rhombohedral Ca₃MnO₄ (R-3m, rhombohedral), temperature: 300; Boltzmann equation in the hybrid HSE06; mean ratio of phonon linewidth to phonon frequency at 300 K from the Boltzmann equation with HSE06 force constants 3.20 %; ratio of coherences' conductivity κC to total lattice thermal conductivity at 300 K (Boltzmann equation, HSE06) 8.00 %
Na8BeAl4Si7O24Cl2 (P-4); Boltzmann equation in the hybrid HSE06; mean ratio of phonon linewidth to phonon frequency at 300 K from the Boltzmann equation with HSE06 force constants 22.49 %
monoclinic BaSrCoN₂ (C2/m, monoclinic), temperature: 300; Boltzmann equation in the hybrid HSE06; mean ratio of phonon linewidth to phonon frequency at 300 K from the Boltzmann equation with HSE06 force constants 3.43 %; ratio of coherences' conductivity κC to total lattice thermal conductivity at 300 K (Boltzmann equation, HSE06) 6.08 %
huebnerite MnWO₄, temperature: 300; Boltzmann equation in the hybrid HSE06; mean ratio of phonon linewidth to phonon frequency at 300 K from the Boltzmann equation with HSE06 force constants 2.21 %; ratio of coherences' conductivity κC to total lattice thermal conductivity at 300 K (Boltzmann equation, HSE06) 7.06 %
V2Si2O7 (P-1), temperature: 300; Boltzmann equation in the hybrid HSE06; mean ratio of phonon linewidth to phonon frequency at 300 K from the Boltzmann equation with HSE06 force constants 2.53 %; ratio of coherences' conductivity κC to total lattice thermal conductivity at 300 K (Boltzmann equation, HSE06) 7.07 %
orthorhombic Ag₂SiS₃ (Cmc2₁, orthorhombic), temperature: 300; Boltzmann equation in the hybrid HSE06; mean ratio of phonon linewidth to phonon frequency at 300 K from the Boltzmann equation with HSE06 force constants 9.17 %
tetragonal Cu₂FeI₄ (I-42m, tetragonal), temperature: 300; Boltzmann equation in the hybrid HSE06; mean ratio of phonon linewidth to phonon frequency at 300 K from the Boltzmann equation with HSE06 force constants 3.85 %; ratio of coherences' conductivity κC to total lattice thermal conductivity at 300 K (Boltzmann equation, HSE06) 4.11 %
tetragonal Hg₃ZnTe₄ (I-42m, tetragonal), temperature: 300; Boltzmann equation in the hybrid HSE06; mean ratio of phonon linewidth to phonon frequency at 300 K from the Boltzmann equation with HSE06 force constants 6.21 %; ratio of coherences' conductivity κC to total lattice thermal conductivity at 300 K (Boltzmann equation, HSE06) 8.54 %
tetragonal GdAgTe₂ (P-42₁m, tetragonal), temperature: 300; Boltzmann equation in the hybrid HSE06; mean ratio of phonon linewidth to phonon frequency at 300 K from the Boltzmann equation with HSE06 force constants 5.20 %; ratio of coherences' conductivity κC to total lattice thermal conductivity at 300 K (Boltzmann equation, HSE06) 14.69 %
tetragonal FeCrWO₆ (P4₂nm, tetragonal), temperature: 300; Boltzmann equation in the hybrid HSE06; mean ratio of phonon linewidth to phonon frequency at 300 K from the Boltzmann equation with HSE06 force constants 2.42 %; ratio of coherences' conductivity κC to total lattice thermal conductivity at 300 K (Boltzmann equation, HSE06) 6.71 %
orthorhombic TlNbTeO₆ (Ima2, orthorhombic), temperature: 300; Boltzmann equation in the hybrid HSE06; mean ratio of phonon linewidth to phonon frequency at 300 K from the Boltzmann equation with HSE06 force constants 15.11 %
tetragonal MgNi₂F₆ (P4₂/mnm, tetragonal), temperature: 300; Boltzmann equation in the hybrid HSE06; mean ratio of phonon linewidth to phonon frequency at 300 K from the Boltzmann equation with HSE06 force constants 1.44 %; ratio of coherences' conductivity κC to total lattice thermal conductivity at 300 K (Boltzmann equation, HSE06) 4.07 %
In3GaSb4 (P-43m), temperature: 300; Boltzmann equation in the hybrid HSE06; mean ratio of phonon linewidth to phonon frequency at 300 K from the Boltzmann equation with HSE06 force constants 0.77 %; ratio of coherences' conductivity κC to total lattice thermal conductivity at 300 K (Boltzmann equation, HSE06) 0.82 %
cubic Li₂WO₄ (Fd-3m, cubic); Boltzmann equation in the hybrid HSE06; mean ratio of phonon linewidth to phonon frequency at 300 K from the Boltzmann equation with HSE06 force constants 11.59 %
tetradymite-type Sb₂Te₂Se, temperature: 300; Boltzmann equation in the hybrid HSE06+D3; mean ratio of phonon linewidth to phonon frequency at 300 K from the Boltzmann equation with HSE06 force constants 2.51 %; ratio of coherences' conductivity κC to total lattice thermal conductivity at 300 K (Boltzmann equation, HSE06) 5.96 %
orthorhombic ScVO₃ (Pnma, orthorhombic), temperature: 300; Boltzmann equation in the hybrid HSE06; mean ratio of phonon linewidth to phonon frequency at 300 K from the Boltzmann equation with HSE06 force constants 2.99 %; ratio of coherences' conductivity κC to total lattice thermal conductivity at 300 K (Boltzmann equation, HSE06) 17.57 %